DFT results

NaBiW2O8 (P-1) was studied in r2SCAN+rVV10, where its ρ equals 7.70 g cm⁻³, its energy relative to competing phases equals 16 meV/atom and its cohesive energy E<sub>c</sub> equals 5.79 eV atom⁻¹.